[LAK] tetragonal SnZr2CGe2 (I-4m2), -1.5% biaxial strain in the (001) plane: V/N = 24.5 Å³/atom
[DFT-r2SCAN] trigonal Si2GeSn (P3m1), -0.8% uniaxial strain along [11-20] (remark: doubtful: the gap is so narrow that the bands may be crossed or inverted): calculated minimum direct energy gap = 0.039 eV
[PET-OMat-S (machine-learned potential)] hexagonal Co6AgNi (P-6m2): elastic constant C44 = 68.24 GPa, Poisson's ratio νH in the Hill approximation = 0.311, longitudinal sound speed in the polycrystalline material = 5.391 km/s, transverse elastic wave velocity in the polycrystal = 2.822 km/s, Debye temperature ΘD from the average sound velocity = 413.7 K
[WC] tetragonal Ni6SbS2 (I4mm): ΔHf = -0.22 eV per atom
[DFT-PBEsol] GaAlO3 (R3c), +3% uniaxial strain along [0001]: a-axis lattice constant = 4.862 angstrom, c-axis length = 13.60 angstrom, crystallographic density Dx = 5.179 g/cm3, avg. NN distance rNN = 1.893 angstrom, shortest Ga nearest-neighbour distance = 1.923 angstrom, longest center-to-vertex distance in the Ga coordination polyhedron = 2.103 angstrom
[DFT (LDA)] NaCl-type NbC, on the lattice of NbN: density of states N(E) averaged over approximately EF ± 0.2 eV = 0.338 states/eV per atom, average Fermi velocity = 8.570 10⁵ m/s
[DFT-PBEsol] tetragonal La3RuAl2O9 (P4/mmm): density of states N(E) averaged over approximately EF ± 0.4 eV = 0.193 states/eV per atom
[DFT-PBE] orthorhombic PbSnO3 (Amm2), -3% uniaxial strain along [001], other dimensions held: strain energy Es = 8.346 meV per atom, σ_uniaxial (tensile > 0) = -6.291 GPa
[CHGNet 0.3.0 (machine-learned potential)] PbS, freestanding sheet: average in-plane Young's modulus of the sheet = 17.07 N/m
[MACE-MPA-0 (machine-learned potential)] monoclinic Sc2In3AlN6 (Cm), -3.6% biaxial strain in the (001) plane: strain energy Es = 18.50 meV per atom, average in-plane normal stress (+ tensile, − compressive) = -3.293 GPa
[SevenNet-l3i5 (machine-learned potential)] Si2CO6 (C2), +2% uniaxial strain along [010]: V/N = 10.9 Å³/atom
[DFT (LDA)] delta-TiN, -0.75% biaxial strain in the (001) plane: density of states N(E) averaged over approximately EF ± 0.2 eV = 0.386 states/eV per atom, average Fermi velocity = 7.537 10⁵ m/s, strain energy Es = 2.384 meV per atom, average in-plane normal stress (+ tensile, − compressive) = -6.071 GPa
[EAM (force field)] MoFe2Al (I4/mmm), -4.5% biaxial strain in the (001) plane (remark: doubtful): strain energy Es = 27.61 meV per atom, average in-plane normal stress (+ tensile, − compressive) = -6.510 GPa
[SevenNet-0 (machine-learned potential)] orthorhombic NaFeAsO4 (Pnma) (remark: not the ground state): V/N = 13.0 Å³/atom
[DFT (LDA)] hexagonal SiGe (P63/mmc): density of states N(E) averaged over approximately EF ± 0.2 eV = 0.356 states/eV per atom, average Fermi velocity = 11.16 10⁵ m/s, isotropic shear modulus μ (Hill approximation) = 32.28 GPa, modulus of elasticity (Hill average) = 85.90 GPa, energy relative to the P-6m2 phase = 319.8 meV per atom, Poisson's ratio νH in the Hill approximation = 0.330
[PBE+D3(BJ)] hexagonal In2SeS (P-6m2), +1.6% biaxial strain in the (0001) plane, other dimensions held: avg. NN distance rNN = 2.609 angstrom, shortest In nearest-neighbour distance = 2.565 angstrom, longest center-to-vertex distance in the In coordination polyhedron = 2.802 angstrom
[DFT-HSE06] monoclinic HfNbNO3 (P21), -1.5% biaxial strain in the (001) plane: calculated minimum direct energy gap = 3.799 eV
[MACE-MPA-0 (machine-learned potential)] TiTaCo8Cu2 (R3m), -1% uniaxial strain along [0001]: V/N = 12.0 Å³/atom
[MS2] WMoS4, freestanding sheet: E_vac − E_CBM = 4.23 eV
[PBE+U] monoclinic Gd2SCl4 (C2/c): magnetization M = 2.00 μ_B/atom
[DFT-PBEsol] orthorhombic SbBN2 (Pmmn), at 3 GPa: density of states N(E) averaged over approximately EF ± 0.2 eV = 0.281 states/eV per atom
[DFT-PBE] tetragonal Sr2HfSnO6 (P4/mmm): V/N = 14.0 Å³/atom
[DFT-PBEsol] Zn2C (Pnnm): calculated electronic band gap = 0.00 eV
[DFT-PBEsol] monoclinic GaAl3N4 (C2/m), -2% biaxial strain in the (001) plane: longest center-to-vertex distance in the Ga coordination polyhedron = 1.918 angstrom, strain along the (001) plane normal = 1.176 %